| Compound | Space group | Case | Theory | Remark | Result |
|---|---|---|---|---|---|
| N_O defect in a-Ga-Zn-O (Ga/Zn = 1/1) | - | charge +1, as N bonded to an O, with O bonded to Ga at 1.86 Å, Zn at 2.29 Å, and N bonded to Zn at 1.88 Å, Ga at 1.88 Å, Zn at 2.12 Å | r²SCAN | a learned potential made the glass; the holes would rather be in the valence band | O-N bond length 1.502 Å; highest harmonic wavenumber of the defect's atoms, with the host held 830 cm-1; Bader charge of that O -0.88 e; Bader charge of that N -0.91 e |
| hydroxylated monoclinic HfO2(-111), with 2.3 terminal OH and 2.3 bridging OH per nm² | - | band of the antisymmetric Si-Cl stretch of Cl bonded to Hf and Si (mixed with the antisymmetric Hf-O stretch of O bonded to three Hf and Si; antisymmetric Hf-O stretch of OH bonded to two Hf; one mode per cell) at the reacting site after the step O-H* + SiCl4 → O-SiCl3* + HCl, 1.3 nm² cell | GGA-PBEsol | not checked against measurements; the product may have lower forms; less sure, as it couples to atoms that were held; rough, from few k-points | infrared intensity (per cell, summed over both in-plane directions) 19 km/mol |
| gas-phase dissociation Pt(C2Me2)(CO)2 → Pt(CO)2 + MeC≡CMe | - | C2Me2: 2-butyne | PBE0-D3(BJ)//ωB97X-D3(BJ) | not checked against measurements | bond dissociation energy at 0 K 1.39 eV |
| bilayer of GaSe-type GaInS2 (S-Ga-In-S from the bottom) in AbbA CaaC stacking | - | sites lettered from the bottom, anions in capitals | r2SCAN+rVV10 | not checked against measurements | valence band maximum relative to the vacuum above (at 0.21 of the way from Γ to K) -6.671 eV; share of the valence band maximum on layer 1 from the bottom 24 %; share of the valence band maximum on layer 2 from the bottom 76 %; conduction band minimum relative to the vacuum above (at Γ) -4.809 eV; share of the conduction band minimum on layer 1 from the bottom 85 %; share of the conduction band minimum on layer 2 from the bottom 15 % |
| S-substituted bixbyite Y₂O₃(111) (1.5 O per nm² replaced by S, starting from the bare surface) | - | 1.94 nm² cell | r2SCAN+rVV10 | - | shift of the vacuum level from the unmodified surface (against the potential deep in the slab) 0.99 eV |
| Ti(NMe2)4 adsorbed on Si(110), with one H on each top Si atom | - | coverage 0.80 per nm², intact | rev-vdW-DF2//r2SCAN+rVV10 | not checked against measurements | adsorption energy (negative if bound) -0.54 eV |
| reaction [Au(C₃H₃O₄)(OH)(H₂O)₂]⁺ ⇌ [Au(C₃H₂O₄)(OH)(H₂O)] + H₂O + H⁺ in aqueous solution | - | ligand, in any protonation state: malonate | r2SCAN-D4/SMD//B3LYP-D4 with no outer waters and a literature proton hydration energy | the same calculation in ωB97M-V/SMD missed its lab check; the method's mean absolute error on like measurements is 4.0 log units | pKa at 25 °C -7.9 |
| wurtzite ZnO alloyed with Na and Sc at 8.33% and 8.33% of the cation sites, respectively | - | stress-free, one quasi-random Zn40Na4Sc4O48 cell | DFT-LDA | not checked against measurements | longitudinal sound speed along c at open circuit 6.09 km/s |
| O dangling bond (one Si neighbour) near the interface of SiO₂ on Si-matched strained Si₀.₅Ge₀.₅(001) | - | 5.3 Å into the amorphous SiO2 from interface 1, total charge 0, reaction: O-H + H′2 → O-H′ + HH′ | RPBE | one path at one site in one model; the reactants have a lower arrangement; the same calculation in HSE06 missed its lab check | energy of the initial state relative to the neutral passivated site alone and H2 in the gas 0.38 eV |
| wurtzite Al₀.₆₇Sc₀.₃₃N(0001) capacitor with short-circuited Pt(111) electrodes | - | 8 cation planes thick, ordered alloy with zigzag chains of the rarer cation, fcc Pt strained to fit the film, abrupt single-domain model, with Nb in place of the metal of the electrode's first plane at its top interface, polarized toward the top interface | PBEsol on r2SCAN+rVV10 geometries | the same calculation in HSE06 missed its lab check; an electrode reconstructed | electron barrier (interface that the polarization points away from) 1.53 eV; electron barrier (interface that the polarization points toward) 1.38 eV; hole barrier (interface that the polarization points away from) 1.25 eV; hole barrier (interface that the polarization points toward) 1.39 eV |
| SiH₃Cl on Si-precovered (13.4 nm⁻²) Ni-terminated δ-Ni₂Si(100), b<a<c | - | 1.05 nm² cell | optB88-vdW//rev-vdW-DF2 | the same calculation in rev-vdW-DF2 missed its lab check on clean surfaces | adsorption energy (negative if bound) -0.46 eV |
| single Co atom adsorbed on clean IrO₂(110) | - | unreacted with the surface | r2SCAN+rVV10 | this method missed its lab check; may include a change of the surface itself; the thin slab distorts | binding energy against the free atom (positive if bound) 4.03 eV |
| ruthenium metal (Ru) | P63/mmc, hexagonal | Al on one Ru site paired with Cl displaced from the center of a second, vacant Ru site, cell with 96 lattice sites, actual separation 3.08 Å, nominal site separation 2.65 Å, no bridging host atom, Cl 3-fold coordinated to Ru | r²SCAN | - | change in the relaxation volume on pairing 0.0 Å³; largest displacement of a host atom 0.09 Å; Bader charge of Al 1.90 e; shortest Al-Ru distance 2.67 Å; displacement of Al off the lattice site 0.01 Å; Bader charge of Cl -0.48 e |
| h-BN | - | O_N–O_N center, at the measured lattice, charge +1, spin 1/2, about Cs symmetry, nucleus: N with 3 B at 1.45 Å, 3.9 Å from the atom with the most spin, mean of 2 alike | DD-PBE0 on HSE06 geometries | - | isotropic ¹⁴N hyperfine coupling a 0.61 MHz; axial ¹⁴N hyperfine coupling b (A∥ = a + 2b) 0.17 MHz; quadrupole coupling eQVzz/h of ¹⁴N -0.06 MHz; net spin on the atom (in its Voronoi cell) 0.002 electrons |
| amorphous Ga2O3 | - | O atom (of a hydroxyl; neighbours Ga at 1.86 Å (which has 4 O), Ga at 1.95 Å (5 O); H at 1.009 Å; 1.01 Å from the defect) at interstitial H (charge +1; as a hydroxyl; nearest metals Ga at 2.4 Å, Ga at 2.4 Å, Ga at 2.6 Å, Ga at 2.7 Å and Ga at 3.4 Å) | r2SCAN with half a core hole | such values missed their lab check; a learned potential made the glass | shift of the onset of the O K-edge absorption (relative to the same atom without the defect) 2.50 eV; shift of the centroid of the O K-edge absorption (relative to the same atom without the defect) 1.68 eV |
| (0001) surface of fluorinated α-Al₂O₃, 10.2 F atoms/nm² | - | reaction Al(OH)2* + F* → Al vacancy + AlF(OH)2(g) at a top Al atom (originally bonded to 3 F and 3 O), in a rebuilt form of the surface, 1.37 nm² cell | HSE06-D3(BJ)//r2SCAN+rVV10 | not checked against measurements; the surface has many rebuilt forms, and lower ones may exist | desorption energy of the etch product 5.65 eV |
| MgZnO2 (Pmc21) with Ce on 3.12% of the Zn sites (6.6×10²⁰ cm⁻³) | - | ordered alloy, periodic array of neutral dopants, at the undoped r2SCAN lattice, no spin-orbit coupling | LAK on r2SCAN geometries | not checked against measurements | share of the conduction band edge on Ce 4.1 %; spin splitting of the conduction band edge (minority minus majority) 0.014 eV |
| Nb substituted at the Ti position in non-crystalline Ti₃₈B₂₅N₃₇ | - | mean over sites | r²SCAN | a learned potential made the glass | Bader charge of Nb 1.61 e; Bader volume of Nb 12.7 Å³; magnetic moment of Nb 0 μB; distance from Nb to its nearest atom 2.06 Å |
| beta-Si3N4 | P63/m | Ti on Si's site next to interstitial H, net spin 1 μB at charge 0 and 0 μB at charge -1, in a metastable form at charge -1 | r²SCAN | a lower electronic state was found; such values missed their lab check | emission width at 0 K (hole capture at charge -1) 0.64 eV |
| hexagonal La2O3 | P-3m1 | Ge on La's site next to a vacancy of O, charge -1, on the O site with 4 La at 2.37 to 2.45 Å, atom: O with 1 Ge at 2.08 Å and 5 La at 2.60 to 2.92 Å, 2.1 Å from the defect | HSE06 ΔSCF on r2SCAN geometries | such values missed their lab check | core-level O 1s binding-energy shift (relative to the same site in the perfect crystal) 0.44 eV; core-level O 1s binding-energy shift (relative to the mean over O's sites in the perfect crystal) 0.17 eV |
| amorphous In-Ga oxide (In:Ga = 1:2) | - | Ga atom (bonded to 4 O; to 5 O without the defect; 2.70 Å from the defect) at an O vacancy holding two H (charge +2; as one H on metal and a hydroxyl; the missing O was bonded to 2 In and 1 Ga; nearest metals Ga at 1.9 Å, In at 2.3 Å, In at 2.4 Å, In at 3.4 Å and Ga at 3.5 Å) | LAK on r2SCAN geometries | such values missed their lab check; a learned potential made the glass; includes a lasting rearrangement of the glass; the sign means little, as η is near 1 | quadrupole coupling C_Q of ⁷¹Ga 29.0 MHz |
| single-layer ZrS₂ stacked on polar single-layer CuGaP₂Se₆ | - | √3×√3 on 1×1 cells, rotated by 30°, the polar layer strained to fit, the polar layer's dipole towards ZrS2, which lies on its side with the Cu | HSE06 on r2SCAN+rVV10 geometries | not checked against measurements | calculated band gap 1.06 eV |
| α-cristobalite SiO₂(101) at a hydroxyl coverage of 4.9 nm⁻² (one OH per silanol Si) | - | reaction O-H* + BCl3 + pyridine → O-BCl2* + pyridine·HCl (first ligand exchange), 1.63 nm² cell | rev-vdW-DF2//r2SCAN+rVV10 | r2SCAN+rVV10 missed its lab check on barriers; a higher saddle may lie on the way; the saddle covers only a later part of the step; the saddle covers only part of the step | reverse barrier (from the adsorbed products) 0.03 eV |
| OH overlayer on Al-terminated D023-ZrAl₃(110) | - | 1.47 nm² cell | rev-vdW-DF2 | not checked against measurements; the surface itself rearranges; lies above a mixture of thinner and denser layers in rev-vdW-DF2 | mean formation energy per adsorbate (8.2 per nm², against H2O(g) and H2(g)) -1.48 eV |